{"compound": "HfMoN2", "space_group": "P-6m2", "system": "(11-20) surface, 4.4 Å film", "method": "r²SCAN", "⟨d_NN⟩ [Å]": 2.098, "slab thickness d between the centres of the outermost atoms [Å]": 2.966, "shortest nearest-neighbor distance [Å]": 2.038}
{"compound": "zinc-blende GaSb", "measured": "Debye temperature 269 K", "method": "PBE", "remark": "doubtful: the pseudopotential, basis or grid may have caused an error", "Debye characteristic temperature from elastic data [K]": 152.7}
{"compound": "GeSi2N4", "space_group": "Cc, #9", "system": "neutral N vacancy (site 4 of 4), 28-atom simulation cell, with respect to the elemental phases", "method": "SCAN", "remark": "doubtful: it includes the strain energy of another functional's geometry", "ΔE_f [eV]": 5.64}
{"compound": "(110) delta-TiN surface", "system": "4.5 Å thick film", "method": "r²SCAN", "electronic DOS in a window of about ±0.2 eV centered on the Fermi energy [states/eV per atom]": 0.488}